Q: What does DFT-LDA give for a neutral Cl-site vacancy in Cl2H3Rb5 (C2/m) (30 atoms per supercell) (remark: doubtful: the moment doesn't fit the electron count, so bands are partly filled on this k-mesh)?
A: The net spin moment of the cell is 0.753 μB and the largest spin moment on one atom is 0.152 μB.

Task: estimate the DFT (PBEsol) result for the (10-10) facet of C2TiW (P31m) (5.9 Å thick layer).
Answer: density of states within about 0.2 eV of the Fermi level 0.681 states/eV per atom

Task: estimate the r2SCAN+rVV10 result for Rh incorporated on the Ni sublattice in ilmenite nickel titanium trioxide (substituted fraction x = 1/8) (remark: not the ground state).
Answer: net spin moment of the cell 15 μB and largest spin moment on one atom 1.654 μB

Q: What does HISS give for a neutral O-site vacancy in AsMnOSc (P4/nmm) (32 atoms per supercell) (remark: doubtful)?
A: The net spin moment of the cell is 35.97 μB.

Q: What does r2SCAN meta-GGA give for AlInS3 (R3c)?
A: The volume is 19.5 Å³/atom.

Task: estimate the r2SCAN+D4+SOC result for a neutral Cd-site vacancy (next to 2 S and 2 Se) in Cd2S5SeZn4 (Cm) (pure-element reservoirs, 36-atom supercell) (remark: doubtful: it includes the strain energy of another functional's geometry).
Answer: formation energy 3.53 eV

Task: estimate the DFT-LDA result for Pb2GeTe2Se (C2/c) (remark: doubtful: it includes the strain energy of another functional's geometry).
Answer: formation energy -0.32 eV/atom

Q: What does r2SCAN+D3(BJ) give for Ba4Br5Sb (C2/m)?
A: The volume is 39.9 Å³/atom.

Q: What does AM05 give for Ta3Ru (Pm-3n)?
A: The density of states within about 0.4 eV of the Fermi level is 0.634 states/eV per atom.

Task: estimate the r2SCAN meta-GGA result for CCrGaTa (P-3m1).
Answer: formation energy -0.28 eV/atom

Task: estimate the DFT (PBEsol) result for the (100) facet of CeI4Sr (C2/c) (8.3 Å thick layer).
Answer: work function 3.76 eV

Q: What does HISS give for a neutral Sc-site vacancy (next to 8 Pd and 6 Sc) in IrPd3Sc4 (P4/mmm) (32 atoms per supercell)?
A: The density of states within about 0.4 eV of the Fermi level is 0.405 states/eV per atom.

Q: What does DFT-LDA give for Ag3InSn2 (Cmcm) (remark: doubtful: it includes the strain energy of another functional's geometry)?
A: The formation energy is 0.04 eV/atom.

Task: estimate the r2SCAN meta-GGA result for the (11-20) facet of C2InZnZr4 (P-6m2) (8.3 Å thick layer).
Answer: work function 3.04 eV

Task: estimate the PET-OMat-S (machine-learned potential) result for CuInSn (R-3m).
Answer: shear modulus (Hill average) 21.17 GPa, Young's modulus (Hill average) 56.37 GPa, elastic constant C11 81.38 GPa, elastic constant C12 42.57 GPa, elastic constant C13 42.69 GPa and elastic constant C33 82.48 GPa

Q: What does OFR2 give for Mo2Cr3C2 (C2/m)?
A: The density of states within about 0.4 eV of the Fermi level is 0.698 states/eV per atom.

Q: What does DFT (PBEsol) give for the (110) facet of IrLa2Pd (Fm-3m) (5.0 Å thick layer)?
A: The theoretical band gap is 0.00 eV.

Task: estimate the r2SCAN+rVV10 result for a freestanding sheet of Mo2Se3Te (Pm) (number of layers: 3).
Answer: density of states within about 0.2 eV of the Fermi level 0.156 states/eV per atom

Q: What does HSE12s give for FeNb3Ta2 (Cm) (remark: doubtful)?
A: The energy of mixing from Ta5Fe and Nb5Fe in the C2/m structure is 13.13 meV/atom.

Q: What does DFT-LDA give for a neutral Ga vacancy in Y3GaN (Pm-3m) (40-atom cell, from the pure elements) (remark: doubtful: it includes the strain energy of another functional's geometry)?
A: The formation energy is 4.19 eV.

Task: estimate the PET-OMat-S (machine-learned potential) result for Ba4Ag3Al (Pmm2).
Answer: bulk modulus 20 GPa

Task: estimate the HSE06 hybrid DFT result for Ta incorporated on the Nb sublattice (3-fold site) in niobium(III) nitride (P-62m) (substituted fraction x = 1/18).
Answer: density of states within about 0.4 eV of the Fermi level 0.098 states/eV per atom

Q: What does DFT (PBEsol) give for a (100) film of CaVO3 (about 8 Å thick, with S for the outermost O)?
A: The largest spin moment on one atom is 1.096 μB.

Task: estimate the DFT-LDA result for a neutral Mn-site vacancy in a sheet of Mn2S6Ti (27 atoms per supercell).
Answer: net spin moment of the cell 14.98 μB and largest spin moment on one atom 3.336 μB

Task: estimate the OFR2 result for HfSe8TaTi2 (Cm).
Answer: density of states within about 0.4 eV of the Fermi level 0.395 states/eV per atom

Task: estimate the r2SCAN+rVV10 result for scandium sesquiselenide (R-3m).
Answer: hole mass (harmonic mean over directions) 0.724 m_e

Task: estimate the DFT (PBEsol) result for Pb substituting for Cd (site 3 of 3) in Cd3Zn2Te5 (Cm) (1 in 9).
Answer: lattice constant a 7.739 Å, lattice constant b 4.469 Å, lattice constant c 18.84 Å, mean distance from the doped site to its 4 nearest neighbours 3.042 Å and change in volume per atom 1.998 %

Task: estimate the rMS-RPBEl result for the (10-10) surface of ScMoO2 (R-3m) (4.4 Å film) (remark: doubtful: it includes the strain energy of another functional's geometry).
Answer: surface energy 0.86 J/m2

Task: estimate the PET-OMat-S (machine-learned potential) result for a neutral Cu-site vacancy (site 2 of 2) in AlCuPt (P-3m1) (pure-element reservoirs, 36-atom supercell).
Answer: formation energy 0.20 eV

Q: What does SevenNet-0+D3(BJ) (machine-learned potential) give for a neutral In-site vacancy in InN4Sc2Y (Cmmm) (pure-element reservoirs, 32-atom supercell)?
A: The formation energy is 4.17 eV.

Task: estimate the rev-vdW-DF2 result for HfNiPdSn (F-43m).
Answer: density of states within about 0.4 eV of the Fermi level 0.492 states/eV per atom

Q: What does DFT (PBEsol) give for the (11-20) surface of BaHfP2 (R-3m) (9.7 Å film)?
A: The surface energy is 0.97 J/m2.